Computed values

r2SCAN predicts that CuTaS₂ (space group No. 186) has a plasma frequency of 0.41 eV, an RMS Fermi velocity of 2.27 ×10⁵ m/s, an electrical resistivity times electron MFP of 684 ×10⁻¹⁶ Ω m², a ħω_p,min of 0.39 eV, a largest principal value of ω_p of 0.46 eV and a product of resistivity and electron mean free path along the most favourable axis of 579 ×10⁻¹⁶ Ω m².
r2SCAN gives YCu4P2 (space group P42/mnm) a real relative permittivity (n² − k²) at 633 nm of 5.6 and an ε_2 at 633 nm of 13.
r2SCAN gives CrMnZn (space group No. 44) an average partial charge on chromium by Bader partitioning of 0.35 e, an average partial charge on manganese by Bader partitioning of 0.13 e and an average partial charge on zinc by Bader partitioning of -0.48 e.
r2SCAN gives Cu₆TiNbSe₈ (space group No. 111) a volume magnetization μ_0M of 0.014 T and a spin polarisation at the Fermi level of -27 %.